Calculated properties

hybrid DFT (HSE06) run on YCrF₆ in R-3, -4.5% biaxial strain in the (0001) plane finished: computed Eg = 5.80 eV
B1WC run on HfTi₂S₆ in P-31m, -0.5% biaxial strain in the (0001) plane finished: computed Eg = 1.07 eV
HLE17 run on K4SSe in R-3m finished: computed Eg = 3.39 eV
N12-SX run on MgZnCdSeTe₂ in C2 finished: computed Eg = 2.08 eV
r2SCAN+D4 run on lithium aluminum disulfide (LiAlS₂) in P6₃/mmc finished: computed Eg = 2.39 eV
hybrid DFT (HSE06) run on NiCu2Zn in P4/mmm finished: computed Eg = 0.00 eV
hybrid DFT (HSE06) run on Na₄OCl₂ in I4/mmm finished: computed Eg = 3.48 eV
evGW0@r2SCAN run on CsRbGeBr₄ in I4mm finished: computed Eg = 2.45 eV
hybrid DFT (HSE06) run on Ca₃MgC₈ in Immm finished: computed Eg = 3.17 eV
HSEsol run on Cs2SrMnI6 in Fm-3m finished: computed Eg = 3.77 eV
hybrid DFT (HSE06) run on MgRuO₄ in Pnc2, +1.6% biaxial strain in the (001) plane (remark: doubtful: it relaxed to a cell whose proportions differ from the given one's by over 8%) finished: computed Eg = 0.88 eV
r2SCAN+rVV10 run on Ba₆SrCa₂Zn₃ in Cmm2, +1.5% biaxial strain in the (001) plane finished: computed Eg = 0.00 eV
hybrid DFT (HSE06) run on NiAg₄Cu₂ in I4/mmm finished: computed Eg = 0.00 eV
HISS+SOC run on Cs₂AuAs in Cmcm, at 4 GPa finished: computed Eg = 1.25 eV
hybrid DFT (HSE06) run on GaAlBP3 in P3m1, +1.5% biaxial strain in the (0001) plane finished: computed Eg = 1.79 eV
DD-r2SCANH run on HfNb₃O₆ in R-3 finished: computed Eg = 2.38 eV
hybrid DFT (HSE06) run on BeZn3Te4 in P-4m2 finished: computed Eg = 2.65 eV
rVV10 run on W₂CrSe₄Te₂ in P3m1, -3.6% uniaxial strain along [0001], other dimensions held (remark: not the ground state; doubtful) finished: computed Eg = 0.59 eV
DFT (LDA) run on SrCaAuAs in F-43m finished: computed Eg = 0.25 eV
hybrid DFT (HSE06) run on AuCuZnAl in P4mm finished: computed Eg = 0.00 eV
DD-RSH-CAM run on YScIn₂N₄ in Pmm2, -1% uniaxial strain along [001] finished: computed Eg = 2.47 eV
r2SCAN0 run on BaSc₂S₂Se₂ in Cccm finished: computed Eg = 4.28 eV
DFT (r2SCAN) run on V2CO in P4/mmm (remark: not the ground state; doubtful) finished: computed Eg = 0.00 eV
HISS run on Zr₂AgAuZn₂ in P-6m2 finished: computed Eg = 0.00 eV